DFT results

| compound | system | theory | remark | relative energy of substitutional B, referenced to the most stable B state there [eV] | energy of B in the interstitial position above its ground-state configuration there [eV] |
|---|---|---|---|---|---|
| B diffusion along the Σ3 (111)[1-10] symmetric tilt grain boundary in fcc Ir | - | r2SCAN | this method missed its lab check | 0.46 | 0.00 |
| B transport along the coincidence interface of Rh(111) with β-Si3N4(0001) | 25:3 surface unit cells, twist angle 30°, in-plane strain in Si3N4 of 2% and 2% | RPBE | the same calculation in r2SCAN missed its lab check; an idealized interface | 0.38 | 0.00 |